β-Si$_{3}$N$_{4}$(0001) terminated with 6.0 NH$_{2}$ and 6.0 NH groups per nm², reaction Cr(CO)6 → Cr(CO)5* + CO (neutral ligand's displacement), 1.50 nm² supercell by HSE06-D3(BJ)//r2SCAN+rVV10 (remark: not checked against measurements) → E$_{a}$ from the adsorbed state 1.57 eV, energy of the transition state above the separated reactants 1.09 eV, barrier for the back reaction of the adsorbed products 0.97 eV, energetic span δE, max(E$_{j}$ − E$_{i}$) with state j after state i, desorption included 1.57 eV
adlayer of MoCp on Si-terminated Mo5Si3(110), supercell area of 1.68 nm² by r2SCAN+rVV10//rev-vdW-DF2 (remark: not checked against measurements; a forced packing, past saturation) → ΔE$_{f}$ per adsorbate at 6.0 nm^-2 vs. Mo(s), CH$_{4}$(g), H$_{2}$(g), mean 7.14 eV
x = 1.75 composition of a-SiOₓ modeled by Si$_{40}$O$_{70}$, reaction Si-Si + NH3 → Si-NH2 + H-Si of one molecule with one Si-Si bond, pre-reaction complex at a typical Si–Si site, d = 2.32 Å, attacked Si coordinated by 3 O and 1 Si, leaving Si by 2 O and 2 Si making 106°, 106° and 117° with the bond by r2SCAN+rVV10 (remark: the glass is a bond-switching model; other bonds change too) → Bader atomic charge Q of the attacked silicon centre 2.36 e, Bader charge q(Si) of the leaving atom 1.80 e, partial charge (Bader) on the molecule's N -1.41 e, AIM charge on the hydrogen atom being transferred 0.50 e
monoclinic HfO$_{2}$, tantalum interstitial defect, charge +3, atom: O with 3 Hf at 2.18 to 2.24 Å, 1 Ta at 2.25 Å and 1 O at 2.62 Å, 2.3 Å from the defect by r2SCAN ΔSCF (remark: such values missed their lab check; the ground state's spin is unsure) → O 1s binding energy shift with respect to the corresponding site in the pristine bulk 0.81 eV, ΔE$_{B}$(O 1s) relative to the perfect-crystal O site average 1.06 eV, O 1s initial-state CLS vs. the equivalent site in defect-free bulk 0.98 eV, final-state contribution to the O 1s core-level shift relative to the same site in the perfect crystal -0.17 eV